Simulation summary

Formula, System, Method, Remark, Result
one adsorbed Na atom on an Ru(0001) substrate, -, RPBE, the same calculation in r2SCAN+rVV10 missed its lab check on metal adatoms, adsorption energy referenced to the isolated gas-phase atom (negative if bound) -2.104 eV
Cl on O's site in amorphous In2O3, mean over sites, DD-PBE0 + transition-state theory with r2SCAN prefactors, a learned potential made the glass; not checked against measurements; a lower hop is often missed; one hop doesn't show how mobile it is, "log10 of the Cl jump frequency per second via the lowest-barrier path, q = +1, at 100 °C -1.3; log10 of the Cl jump frequency per second via the lowest-barrier path, q = +1, at 250 °C 2.9; log10 of the Cl jump frequency per second via the lowest-barrier path, q = +1, at 400 °C 5.2"
slab of Ge(111) whose top-layer atoms are each capped with one H, "etch step (*Ge)GeHCl2 + H2O(g) → *GeH + GeHCl2(OH)(g) (H2O breaking the last Ge-Ge back bond), simulation cell of 1.25 nm²", r2SCAN+rVV10, -, "change Δp in the outward component of the cell's electric dipole moment from the starting surface to the activated complex 0.43 e Å; TS Hirshfeld charge (reacting O atom) -0.15 e; TS Hirshfeld charge (reacting H atom) 0.08 e; outward surface dipole change per cell from before to after the step, with any gas-phase product removed 0.30 e Å"
F-43m 3C-SiC with O impurities filling 3.12% of the Si sites (N_O = 1.5×10²¹ cm⁻³), "periodic doping, neutral dopants in a C2v configuration, cell held at the pristine r2SCAN size and shape, no spin-orbit interaction", TASK on r2SCAN geometries, not checked against measurements, "calculated second-lowest majority-spin in-gap impurity band, mean energy above the VBM 0.54 eV; calculated second-lowest majority-spin in-gap impurity band bottom above the VBM 0.42 eV; calculated top of the second-lowest in-gap impurity band (majority spin) vs. VBM 0.72 eV; occupation of the second-lowest majority-spin in-gap impurity band 100 %; fraction of the second-lowest majority-spin impurity band in the gap localized on O 23 %; neighbor-atom character around O of the second-lowest in-gap impurity band in the majority-spin channel 43 %"